Computed values

Q: What does HSE give for Cl_C in 4H-SiC (4H polytype, charge 0, spin 1/2, on the hexagonal site of C, about Cs symmetry, nucleus: C with 4 Si at 1.83 to 1.91 Å, 1.83 Å from the atom with the most spin, mean of 2 alike)?
A: The A(¹³C) principal value (smallest in magnitude) is 22.9 MHz, the principal ¹³C hyperfine coupling constant of intermediate magnitude is 23.1 MHz, the A(¹³C) principal value (largest in magnitude) is 30.4 MHz and the core-polarization correction to the ¹³C Fermi-contact hyperfine coupling is -0.80 MHz.

Q: What does HSE give for interstitial C in C (Fd-3m) (charge -1, spin 1/2, about C2v symmetry, nucleus: C with 4 C at 1.41 to 1.58 Å, 1.41 Å from the atom with the most spin, mean of 2 alike)?
A: The A(¹³C) principal value (smallest in magnitude) is -23.1 MHz, the principal ¹³C hyperfine coupling constant of intermediate magnitude is -24.2 MHz, the A(¹³C) principal value (largest in magnitude) is -27.4 MHz and the core-polarization correction to the ¹³C Fermi-contact hyperfine coupling is 3.60 MHz.